First-principles data

| Formula | Space group | Functional | Result |
|---|---|---|---|
| Rb2CuBrF6 | I4/mmm | hybrid DFT (HSE06) | theoretical energy gap 1.9 eV |
| SnNaSbTe3 | P3m1 | r2SCAN+rVV10 | effective hole mass parallel to the ab plane 0.51 m0; hole effective mass along the c axis 0.72 m0 |
| Sn3Zn4Ba | P4/mmm | DFT (r2SCAN) | D_calc 6.51 g/cm³ |
| SnTi3H2 | Ama2 | DFT (r2SCAN) | product of resistivity and electron mean free path along the least favourable axis 18.6 ×10⁻¹⁶ Ω m²; transport spin polarisation 8 % |
| CdYKSe3 | Cmcm | r2SCAN+rVV10 | EFG tensor eigenvalue Vzz for Cd -6.66 ×10²¹ V/m²; cadmium electric field gradient (EFG) asymmetry parameter 0.29 |
| Al5Ag7Sr | Imm2 | DFT (r2SCAN) | reflectance at a wavelength of 450 nm 66 %; reflectance at a wavelength of 550 nm 67 %; reflectance at a wavelength of 633 nm 68 %; reflectance at a wavelength of 650 nm 69 % |
| SnUTe | P4/nmm | r2SCAN+rVV10 | product of resistivity and electron mean free path along the least favourable axis 160 ×10⁻¹⁶ Ω m² |
| LiMn3CrO8 | R3m | r2SCAN+U | Mn–O nearest-neighbor distance 1.89 Å; Li–O nearest-neighbor distance 1.93 Å; Cr–O nearest-neighbor distance 1.97 Å |
| PtAg3Br8 | C222 | r2SCAN+rVV10 | Pt–Br nearest-neighbor distance 2.48 Å; Ag–Br nearest-neighbor distance 2.65 Å |
| PdRhCo2 | P4/mmm | DFT (r2SCAN) | Co–Rh nearest-neighbor distance 2.59 Å; Co–Pd nearest-neighbor distance 2.65 Å |
| Rb5O2Cl | I4/mcm | r2SCAN+rVV10 shifted to the HSE06 gap | theoretical excess of the optical onset over the energy gap 0.13 eV; photon energy hν at the 10 per micron onset of direct absorption 3.42 eV; absorption coefficient at 589 nm from direct transitions 0.00 per μm; η_max of an ideal 0.5 μm thick solar cell (direct transitions only) 12.0 % |
| Ir4SrB4 | P42/n | DFT (r2SCAN) | ε1 at 633 nm 10; imaginary relative permittivity (2nk) at 633 nm 17 |